Computed values

According to r²SCAN molecular dynamics, one impact of a neutral 25 eV Cl atom on amorphous SiO2 with 1.4 free OH per nm² (incident along the normal, on a line that passes 0.34 Å from O 0.6 Å below the top and 1.46 Å from Si 1.2 Å below the top, slab at 0 K) (remark: not checked against measurements; the slab is thin for this impact; one trajectory, not a mean; a learned potential made the glass) has a kinetic energy of the O ejected from the back of 4.61 eV and an exit angle of the O ejected from the back (from the normal) of 13 degrees.